First-principles data

LAK on r2SCAN geometries predicts that an O atom (bonded to 1 In and 3 Ga; to 1 In and 2 Ga without the defect; 2.96 Å from the defect) at interstitial H (charge -1; as H on metal; nearest metals In at 1.8 Å, In at 2.1 Å, Ga at 2.7 Å, In at 3.2 Å and Ga at 3.4 Å) in indium gallium oxide (amorphous, 1 In per 1 Ga) (remark: such values missed their lab check; a learned potential made the glass; usually not the lowest form at this charge; includes a lasting rearrangement of the glass) has a ¹⁷O C_Q of 1.56 MHz. HSE06 on r2SCAN geometries predicts that an O atom (bonded to 3 In and 1 Zn; 2.87 Å from the defect) at an O vacancy (charge 0; the missing O was bonded to 4 In; nearest metals In at 2.0 Å, In at 2.0 Å, In at 2.5 Å, In at 2.6 Å and In at 3.3 Å) in amorphous In-Zn oxide (In:Zn = 2:1) (remark: such values missed their lab check; a learned potential made the glass; it may ionize in a larger cell; includes a lasting rearrangement of the glass) has a ¹⁷O C_Q of 2.92 MHz. LAK on r2SCAN geometries gives an O atom (bonded to 3 Ga at 1.87 to 1.94 Å) in gallium zinc oxide (amorphous, 1 Ga per 1 Zn) (defect-free, quenched sample 4) (remark: such values missed their lab check; a learned potential made the glass) a ¹⁷O C_Q of 4.96 MHz. HSE06 on r2SCAN geometries gives an O atom (bonded to 1 In and 2 Ga; 3.79 Å from the defect) at an O vacancy with one H 3.4 Å away (charge +1; as H on metal; the missing O was bonded to 1 In and 3 Ga; the metals nearest to the vacant site are Ga at 1.8 Å, Ga at 2.0 Å, Ga at 2.2 Å, In at 2.7 Å and Ga at 3.3 Å) in indium gallium oxide (amorphous, 1 In per 2 Ga) (remark: such values missed their lab check; a learned potential made the glass; the sign means little, as η is near 1) a ¹⁷O C_Q of -5.07 MHz. HSE06 on r2SCAN geometries gives an O atom (bonded to 1 In and 2 Ga; 3.29 Å from the defect) at an O vacancy holding two H (charge +2; as one H on metal and a hydroxyl; the missing O was bonded to 1 In and 2 Ga; nearest metals Ga at 1.8 Å, In at 2.2 Å, Ga at 2.5 Å, Ga at 3.4 Å and Ga at 3.8 Å) in a-InGaZnO (In:Ga:Zn = 2:3:1) (remark: such values missed their lab check; a learned potential made the glass) a ¹⁷O C_Q of 5.11 MHz. LAK on r2SCAN geometries predicts that an O atom (bonded to 3 In at 2.07 to 2.16 Å) in a-InGaZnO (In:Ga:Zn = 5:1:6) (defect-free, quenched sample 6) (remark: such values missed their lab check; a learned potential made the glass) has a ¹⁷O C_Q of 2.59 MHz. LAK on r2SCAN geometries gives an O atom (bonded to 3 Ga; to 4 Ga without the defect; 2.25 Å from the defect) at an O vacancy (charge +2; the missing O was bonded to 3 Ga; nearest metals Ga at 2.0 Å, Ga at 2.1 Å, Ga at 2.7 Å, Ga at 2.7 Å and Zn at 3.2 Å) in gallium zinc oxide (amorphous, 5 Ga per 1 Zn) (remark: such values missed their lab check; a learned potential made the glass) a ¹⁷O C_Q of 4.83 MHz. HSE06 on r2SCAN geometries gives an O atom (bonded to 2 In and 1 Zn; 2.98 Å from the defect) at interstitial H (charge +1; as a hydroxyl; nearest metals In at 2.5 Å, In at 2.6 Å, In at 2.7 Å, In at 2.8 Å and In at 3.2 Å) in amorphous In-Zn oxide (In:Zn = 5:1) (remark: such values missed their lab check; a learned potential made the glass) a ¹⁷O C_Q of 6.59 MHz.